| Compound | Method | Pore limiting diameter (PLD) [Å] | Binding energy of CO2 [kJ mol⁻¹] | Binding energy of C2H2 [kJ mol⁻¹] |
|---|---|---|---|---|
| Mg(cyanogen)(fluoropyrazine)SiF6 at +1.5% strain | The DFT code (rVV10) | 3.66 | 53.4 | 51.7 |